{"formula": "bare Si(100), with buckled dimers (p(2×2))", "case": "band of the antisymmetric C-H stretch of CH3 bonded to Si (6 modes per cell) at the reacting site after the step SiMe3(NMe2) → SiMe3* + NMe2*, 1.2 nm² cell", "xc": "r²SCAN+rVV10", "remark": "the product may have lower forms", "harmonic frequency ω of the band's lowest-frequency mode [cm^-1]": 3068, "harmonic frequency ω of the band's highest-frequency mode [cm^-1]": 3110, "harmonic vibrational frequency for an electric field normal to the surface [cm^-1]": 3081, "IR frequency in the harmonic approximation, with the E-field along the surface [cm^-1]": 3090}
{"formula": "bare α-quartz SiO2(0001), closed by siloxane bridges", "case": "band of the rock of CH3 bonded to C (mixed with the rock of CH2 bonded to C and N; the 4th highest in wavenumber of 4 such; 2 modes per cell) at the reacting site after the step Hf(NEtMe)4 → Hf(NEtMe)3* + NEtMe*, A_cell = 1.4 nm²", "xc": "r²SCAN+rVV10", "remark": "such values missed their lab check in r2SCAN+rVV10; the product may have lower forms", "harmonic frequency ω of the band's lowest-frequency mode [cm^-1]": 794, "harmonic frequency ω of the band's highest-frequency mode [cm^-1]": 800}
{"formula": "(0001)-oriented β-Si3N4 with 6.0 NH2 and 6.0 NH surface species per nm²", "case": "band of the Si-N stretch of NH2 bonded to Si (mixed with the motion of the slab's own bonds; 4 modes per cell) at the reacting site before the step N-H* + MoF6 → N-MoF5* + HF, A_cell = 1.5 nm²", "xc": "r²SCAN+rVV10", "remark": "such values missed their lab check in r2SCAN+rVV10", "harmonic frequency ω of the band's lowest-frequency mode [cm^-1]": 825, "harmonic frequency ω of the band's highest-frequency mode [cm^-1]": 847, "harmonic vibrational frequency for an electric field normal to the surface [cm^-1]": 846, "IR frequency in the harmonic approximation, with the E-field along the surface [cm^-1]": 832}